First-principles data

monoclinic C9H16O3 [P2_1] was studied in r2SCAN + SOC, where its valence spin splitting equals 3 meV and its conduction spin splitting equals 0.00 meV.